According to r2SCAN+rVV10, the reaction O-WF5* + MeOH → O-WF4(OMe)* + HF (co-reactant's ligand exchange; following O-H* + WF6 → O-WF5* + HF; the grafted W is bonded to one O of the surface) on α-cristobalite SiO2(101) with 4.9 single silanols per nm² (1.63 nm² cell) has a highest occupied level of the slab (before the step, relative to vacuum) of -8.51 eV, a lowest unoccupied level of the slab (before the step, relative to vacuum) of -5.16 eV and a change in the cell's outward dipole (at the transition state, from the surface before the step) of -0.22 e Å.